Crystal & Symmetry & System & Functional & Result \\
\hline
GaIn3N4 & Pmn21 & - & PET-OMAD-S (machine-learned potential) & lowest optical phonon at the zone centre (negative if imaginary) 81.63 cm⁻¹ \\
AsIn$_3$PSb & C222$_1$, No. 20 & - & PET-OMAD-S (machine-learned potential) & lowest optical phonon at the zone centre (negative if imaginary) 43.13 cm⁻¹; mean lattice thermal conductivity at 300 K 9.470 W/(m K); mean lattice thermal conductivity at 300 K with a single isotope of each element 9.491 W/(m K) \\
CuKSe & Cmcm, No. 63 & with the lattice vectors of KCuS & PBEsol & lowest optical phonon at the zone centre (negative if imaginary) 25.19 cm⁻¹; mean electronic relative permittivity 4.388; long-wavelength refractive index (mean over directions) 2.095 \\
TiCoPtGa & I-4m2 & - & MACE-MPA-0 (machine-learned potential) & lowest optical phonon at the zone centre (negative if imaginary) 104.5 cm⁻¹ \\
Ni$_2$RhSc$_3$ & P4/mmm, No. 123 & - & HSE06 & lowest optical phonon at the zone centre (negative if imaginary) 92.79 cm⁻¹ \\
Ga$_4$Pd$_3$Y & P4/mmm, No. 123 & - & PET-OMat-S (machine-learned potential) & lowest optical phonon at the zone centre (negative if imaginary) 56.53 cm⁻¹ \\
GaNaSe$_2$ & R-3m, No. 166 & - & PET-OMAD-S (machine-learned potential) & lowest optical phonon at the zone centre (negative if imaginary) 89.38 cm⁻¹ \\
As$_3$GaIn$_3$Sb & Pm, No. 6 & - & PET-MAD-S 1.6 (machine-learned potential) & lowest optical phonon at the zone centre (negative if imaginary) 37.26 cm⁻¹ \\